Calculated properties

- bare TiC(100), ordered monolayer of the carboxylic acid C7H6O2 (R-COOH → RCOO* + ½ H2, R = phenyl), 3.06 molecules per nm², 2 per cell: rev-vdW-DF2 (remark: this kind of calculation missed its lab check; such changes were mostly too negative) work function shift relative to the uncoated surface -0.74 eV
- bare Cu(100) substrate, ordered monolayer of the thiol C7H8S (R-SH → RS* + ½ H2, R = benzyl), coverage 3.94 molecules nm⁻², 2 per surface cell: r2SCAN+rVV10 on rev-vdW-DF2 geometries (remark: this kind of calculation missed its lab check; without the metal adatoms that real thiolates bind; such changes were mostly too negative) work function shift relative to the uncoated surface -1.47 eV